DFT results

step CO2* → CO* + O* on CO-precovered CoAl(110) (Al/Co termination, 6.6 CO nm⁻²), 0.91 nm² of surface per periodic cell by harmonic transition-state theory on r2SCAN+rVV10//rev-vdW-DF2 (remark: the same calculation in rev-vdW-DF2 missed its lab check on clean surfaces' barriers; the energy of spin polarization is rev-vdW-DF2's; the layer rearranges into a higher form than its reference, and a lower one may exist; the slab's lower magnetic state isn't used) → lg(k_rev/s⁻¹) at 300 °C, site-normalised, unit coverages -2.6
sapphire (Al2O3), Cd_Al, charge 0, spin 1/2, about C1 symmetry, nucleus: O with 3 Al at 1.83 to 1.97 Å and 1 Cd at 2.03 Å, 4.11 Å from the atom with the most spin by HSE → p-orbital spin population in the atom's PAW sphere 0.197 electrons
Ni(111) surface reaction step Al(CH3)3(s) + NiCl2(s) → Al(CH3)3Cl(s) + NiCl(s), with (s) denoting an adsorbed surface species by harmonic transition-state theory on rev-vdW-DF2 (remark: this method missed its lab check on barriers; a bond is so stretched that an adsorbate may be little more than its pieces; only an estimate, as no saddle converged) → lg(k_rev/s⁻¹) at 300 °C, site-normalised, unit coverages 10.5
aqueous HfF3-OHf(OH)3 + OH⁻ reaction (Hf–O cleavage, HfO2 cluster model), hydrolysis reaction, 3 additional explicit waters, etchant concentration 1 mol/L by LC-ωPBE-D3(BJ)/SMD//B3LYP-D4 (remark: this method missed its lab check; includes the metal's uptake of water; the metal may hold too few waters; forms with a further bridge, which can be much lower, were left out) → complexation free energy at 25 °C (reactant complex minus separated reactants) -182.5 kJ/mol, transition-state Gibbs energy with respect to the separated reactants (Hf–O scission, 25 °C) -112.8 kJ/mol, relative Gibbs energy of the post-reaction complex (25 °C, separated reactants as zero) -135.2 kJ/mol
MgO (Fm-3m, No. 225), Pb_Mg, net magnetization 0 μB (q = +2), 1 μB (q = +1) by HSE → ΔQ in the one-dimensional configuration coordinate diagram (+2/+1) 1.17 amu^½ Å, ΔR_max between charge states +2 and +1 0.11 Å
AlN, layered hexagonal, buckling suppressed by constraint, cation-site dopants In (4.17%) and Lu (4.17%), stress-free, Al44In2Lu2N48 SQS supercell, one configuration by GGA-PBEsol (remark: not checked against measurements) → a-axis lattice parameter 3.343 Å, unit-cell dimension along the c axis 4.222 Å
amorphous oxide with a metal composition of In:Ga:Zn = 5:1:3, random atom, without defects by r2SCAN ΔSCF (remark: not checked against measurements; a learned potential made the glass) → Zn 2p core-level binding energy shift relative to the Zn average in the defect-free film (maximum over 12 sites) 0.57 eV, Zn 2p ΔBE spread (1σ over 12 sites) 0.25 eV, mean Zn 2p binding energy of the 9 sites bound to 4 O minus that of all Zn atoms in the defect-free film -0.05 eV, mean Zn 2p binding energy of the 3 sites bound to 5 O minus that of all Zn atoms in the defect-free film -0.12 eV
O3* → O2* + O* on Rh(211) precovered with 7.5 O/nm², 1.07 nm² of surface per periodic cell by harmonic transition-state theory on r2SCAN+rVV10//rev-vdW-DF2 (remark: the same calculation in rev-vdW-DF2 missed its lab check on clean surfaces' barriers; the layer rearranges into a higher form than its reference, and a lower one may exist; any barrier to entering the layer is left out; no saddle, as the path falls straight to the products; the slab's lower magnetic state isn't used) → log10 of the reactive sticking probability at 300 °C, assuming no blocking by the layer 0.0